First-principles data

Calculations on monoclinic InGa2NAsP [Pm, monoclinic] (Pm ordered phase, 56% dissimilar pairs) with rMS-RPBEl (remark: doubtful: it includes the strain energy of another functional's geometry) yield an energy per atom referenced to the Pm-ordered phase with 67% unlike pairs of -1.087 meV atom⁻¹.